Simulation summary

We ran rev-vdW-DF2 on the band of the Si-Cl stretch of Cl bonded to Hf and Si (mixed with the symmetric Si-Cl stretch of Cl bonded to Si; skeletal bend at Si bonded to three Cl and O; one mode per cell) at the reacting site after the step SiCl4 → SiCl3* + Cl* on clean (-111) surface of HfO2 in the monoclinic phase (simulation cell of 1.3 nm²) (remark: not checked against measurements; the product may have lower forms) and found that its IR band intensity per simulation cell (electric field along the surface normal) is 0.3 km/mol.

We ran GGA-PBEsol on the band of the antisymmetric deformation of CH3 bonded to Si (6 modes per cell) at the reacting site before the step O-SiMe3* + Al2Me6 → O-Al2Me5* + SiMe4 (earlier: SiMe3(NMe2) binds at O-H and loses NMe2 as HNMe2) on OH-terminated α-cristobalite SiO2(101) with 4.9 single Si-OH groups per nm² (simulation cell of 1.6 nm²) (remark: not checked against measurements; rough, from few k-points) and found that its in-plane infrared intensity I_x + I_y per cell is 6.3 km/mol.

When the band of the symmetric N-C stretch of CH2 bonded to C and N (mixed with the C-C stretch of CH3 bonded to C; rock of CH3 bonded to C; the higher in wavenumber of 2 such; one mode per cell) at the reacting site before the step O-SiH2(NEt2)* + H2O → O-SiH2(OH)* + HNEt2 (earlier: SiH2(NEt2)2 binds at O-H and loses NEt2 as HNEt2) on amorphous InGaZnO4 with 6.9 OH per nm² (1.2 nm² cell) is calculated with rev-vdW-DF2 (remark: not checked against measurements; one small patch, and a learned potential made the glass), the IR band intensity per simulation cell (electric field along the surface normal) is 10 km/mol.

When the band of the Si-N stretch of NH2 bonded to Hf and Si (the lower in wavenumber of 2 such; one mode per cell) at the reacting site after the step N-H* + HfBr4 → N-HfBr3* + HBr on β-Si3N4(0001) with 6.0 NH2 and 6.0 NH per nm² (1.5 nm² cell) is calculated with GGA-PBEsol (remark: not checked against measurements; the product may have lower forms; less sure, as it couples to atoms that were held), the IR band intensity per simulation cell (electric field along the surface normal) is 4.4 km/mol.

When the band of the bend of CH bonded to two C and Ru (mixed with the C-C stretch of CH bonded to two C and Ru; the highest in wavenumber of 5 such; 2 modes per cell) at the reacting site after the step O-H* + RuCp2 → O-Ru(C5H5)* + CpH on hydroxylated (0001) surface of α-Al2O3 at a bridging OH coverage of 15.3 nm⁻² (simulation cell of 1.4 nm²) is calculated with GGA-PBEsol (remark: not checked against measurements; the product may have lower forms), the IR band intensity per simulation cell (electric field along the surface normal) is 0.1 km/mol.

When the band of the bend of GeH bonded to three Si (2 modes per cell) at the reacting site after the step SnH4(g) → SnH3* + H* (at neighbouring atoms of two dimers in one row (bare Ge and bare Ge)) on clean 2×1-reconstructed Si(001) surface (simulation cell of 2.4 nm²) is calculated with GGA-PBEsol (remark: not checked against measurements; the product may have lower forms; rough, from few k-points), the in-plane infrared intensity I_x + I_y per cell is 410 km/mol.

We ran r2SCAN+rVV10 on the band of the symmetric stretch of H bonded to B and Ge (mixed with the antisymmetric stretch of H bonded to B and Ge; one mode per cell) at the reacting site after the step B2H6(g) → BH3* + BH3(g) (at the two atoms of one dimer (bare Ge and bare Ge)) on H/Ge(001)-(2×1) (fully covered apart from the reacting sites) (simulation cell of 2.6 nm²) (remark: not checked against measurements; the product may have lower forms) and found that its IR band intensity per simulation cell (electric field along the surface normal) is 8.0 km/mol.

We ran GGA-PBEsol on the band of the symmetric C-H stretch of CH3 bonded to Si (3 modes per cell) at the reacting site after the step SiMe3(NMe2) → SiMe3* + NMe2* on (2×1)-O on Mo(110), 0.5 ML, threefold hollow adsorption (simulation cell of 1.1 nm²) (remark: not checked against measurements; the product may have lower forms) and found that its IR band intensity per simulation cell (electric field along the surface normal) is 3.5 km/mol.

We ran r2SCAN+rVV10 on the band of the antisymmetric deformation of CH3 bonded to Ru and Si (the lower in wavenumber of 2 such; 2 modes per cell) at the reacting site before the step Cl* + SiMe3* → SiMe3Cl (earlier: SiMe3Cl dissociates at its bond to Cl) on Ru(0001) (clean) (simulation cell of 1.0 nm²) (remark: not checked against measurements) and found that its IR band intensity per simulation cell (electric field along the surface normal) is 2.2 km/mol.